Computed values

1. PdMgSr$_3$O$_6$ (space group No. 167): DFT-r2SCAN EFG V$_{zz}$ (Sr) 4.35 ×10²¹ V/m², Sr quadrupolar asymmetry parameter η$_Q$ 0.43, magnitude of e²qQ/h at the Sr site 32.0 MHz, highest nuclear quadrupole resonance frequency of strontium 5.26 MHz, EFG V$_{zz}$ (Mg) -1.25 ×10²¹ V/m², Mg quadrupolar asymmetry parameter η$_Q$ 0.00
2. TcInLi$_4$O$_6$ (space group No. 5): DFT-r2SCAN magnetic polarization J 0.20 T